We ran HSE06 on r2SCAN geometries on an O atom (bonded to 1 In, 2 Ga and 1 Zn; 3.30 Å from the defect) at an O vacancy (charge +2; the missing O was bonded to 2 In and 2 Zn; nearest metals In at 2.4 Å, Zn at 2.4 Å, Zn at 2.5 Å, In at 2.7 Å and Ga at 3.4 Å) in low-density a-InGaZnO₄ (ρ = 5.24 g/cm³) (remark: such values missed their lab check; a learned potential made the glass) and found that its ¹⁷O quadrupole coupling constant (C_Q) is 3.10 MHz.